Calculations on an O atom (bonded to 3 In and 1 Zn at 1.94 to 2.35 Å) (the higher in coupling of 2 such) in amorphous In-Zn-O with In:Zn = 2:1 (no defects, quench #3) with LAK on r2SCAN geometries (remark: such values missed their lab check; a learned potential made the glass) yield a quadrupole coupling C_Q of ¹⁷O of 1.79 MHz.

Calculations on Zr-doped MgZnO2 (Pmc2₁), 12.5% Zr_Zn, 2.6×10²¹ cm⁻³ (non-SOC calculation, ordered alloy host at its undoped r2SCAN lattice constants, periodic neutral impurity array) with HSE06 on r2SCAN geometries (remark: not checked against measurements; the host is distorted throughout the cell; the valence band edge is ill-defined) yield a shift on doping of the lowest level into which the valence band edge splits of -0.508 eV, a spectral weight of the lowest level into which the valence band edge splits of 17 %, a shift on doping of the second-lowest level into which the valence band edge splits of -0.050 eV and a spectral weight of the second-lowest level into which the valence band edge splits of 43 %.